low cristobalite (silica), (001) face, 7.1 Å film by Vashishta (force field) → surface energy γ 0.3 J/m2; vs experiment: SiO2 (phase not stated): mean surface energy 0.287 J/m²
β-lithium aluminide [Fd-3m], (110) face, 6.7 Å film by PET-OMat-S (machine-learned potential) → surface energy γ 0.7 J/m2